DFT results

formula; symmetry; system; theory; remark; result
Ir2ZnAl; Fm-3m; -; WC; -; "density of states within about 0.2 eV of the Fermi level 0.264 states/eV per atom; mean Fermi velocity 9.251 10⁵ m/s"
Os2GdSi2; I4/mmm, No. 139; -; PBEsol+U+SOC; -; "density of states within about 0.4 eV of the Fermi level 0.570 states/eV per atom; largest spin moment on one atom 6.868 μB; largest orbital moment on one atom, in size 0.004 μB"
Al2CuAgTe4; I-4, No. 82; P atom occupying a Te lattice site, 1 of 16 replaced; hybrid DFT (HSE06); doubtful: the cell isn't fully relaxed; substitution energy 1.38 eV
Ti2AlN; P63/mmc; Pb substituting for Ti, 1 in 16; hybrid DFT (HSE06); -; density of states within about 0.4 eV of the Fermi level 0.322 states/eV per atom
Magnéli phase Ti5O9; -; Mg atom occupying a Ti lattice site (site 1 of 6), 1 of 10 replaced; HSE12s; -; "net spin moment of the cell 2 μB; largest spin moment on one atom 0.610 μB"
MnMoNbTa; P4mm, No. 99; (1 1 0) surface, 8.8 Å slab; hybrid DFT (HSE06); doubtful: it includes the strain energy of another functional's geometry; surface energy 3.00 J/m²
Zn2Rb2OS2; C2/m, No. 12; neutral S self-interstitial, 28-atom supercell; vdW-DF3-opt1; -; "calculated widest gap near the Fermi level 1.385 eV; calculated gap between filled and empty levels 1.385 eV"
TaHf2S4Se2; Cm; -; optB88-vdW; -; volume 22.1 Å³ per atom
Tl2ThLi2S4; C2/m, No. 12; neutral Tl vacancy, 36-atom supercell, referenced to the pure elements; r²SCAN+SOC; doubtful: it includes the strain energy of another functional's geometry; formation energy 1.85 eV
Pd2MgSr; R-3m, No. 166; (11-20) surface, 9.0 Å slab; DFT (LDA); doubtful; density of states within about 0.2 eV of the Fermi level 0.393 states/eV per atom
AlZnAgSc; F-43m, No. 216; -; WC; -; density of states within about 0.4 eV of the Fermi level 0.323 states/eV per atom
Be2Sn2P3Bi; P1, No. 1; -; DFT (PBEsol); doubtful: it relaxed to a cell whose proportions differ from the given one's by over 8%; volume 21.8 Å³ per atom
MoNbTi6C4; R3m, No. 160; Hf atom occupying a Ti lattice site (site 1 of 2), 1 of 12 replaced; hybrid DFT (HSE06); -; density of states within about 0.4 eV of the Fermi level 0.491 states/eV per atom
Ga3La; P63/mmc, No. 194; -; HSEsol; -; density of states within about 0.4 eV of the Fermi level 0.250 states/eV per atom
KCs2I3; P-3m1, No. 164; (11-20) surface, 5.2 Å slab; hybrid DFT (HSE06); -; calculated band gap 4.66 eV
SnTa2O6; C2/m, No. 12; (1 1 0) surface, 3.5 Å slab; hybrid DFT (HSE06); doubtful: the cell's symmetry or starting geometry may have kept it from a lower structure; electron affinity 3.53 eV
Nb2CN; P-6m2, No. 187; neutral C on the N site, 32-atom supercell, referenced to the pure elements; DFT (r2SCAN); -; formation energy 1.52 eV
Pd6PtMo2; C2/m, No. 12; (0 0 1) surface, 11.6 Å slab; TM; doubtful: it includes the strain energy of another functional's geometry; surface energy 2.86 J/m²
Ga6Ti10C; P-31m, No. 162; Zn atom occupying a Ga lattice site, 1 of 18 replaced; DFT (PBEsol); -; density of states within about 0.4 eV of the Fermi level 0.945 states/eV per atom
ScTeI; Pmmn; -; r²SCAN+D3(BJ); -; volume 33.7 Å³ per atom
In2SrI4; C2/m, No. 12; (0 0 1) surface, 16.4 Å slab; r²SCAN+D4; -; ionization potential 5.52 eV
YbSn3; -; (111) film, about 11 Å thick; hybrid DFT (HSE06); -; work function 3.82 eV
Al3Ga3InP7; R3m, No. 160; neutral P vacancy (site 3 of 7), 42-atom supercell; DFT (PBEsol); doubtful: it relaxed to a cell whose proportions differ from the given one's by over 8%; "net spin moment of the cell 0.624 μB; largest spin moment on one atom 0.052 μB"
TiZr2NaF11; C2/m, No. 12; -; HSEsol; -; "calculated widest gap near the Fermi level 6.658 eV; calculated gap between filled and empty levels 1.353 eV; largest spin moment on one atom 1.658 μB"